Calculated properties

[HSE] α-Al2O3, Zn–F complex (Zn_Al–F_O) (remark: shallow levels aren't counted): highest stable q = 1 e, lowest stable q = -2 e
[HSE] 4H-SiC (P63mc), B on C's site next to Si on C's site (remark: shallow levels aren't counted): highest stable q = 1 e, lowest stable q = -1 e
[HSE] diamond cubic Si, Ni–N complex (Ni_i–N_Si) (remark: shallow levels aren't counted): highest stable q = 1 e
[HSE] monoclinic HfO2, vacancy–Ca complex (V_O–Ca_Hf) (remark: the host may rearrange around Ca_Hf–v_O(+2); a lower state of Ca_Hf–v_O(+2) may be missing; shallow levels aren't counted): highest stable q = 2 e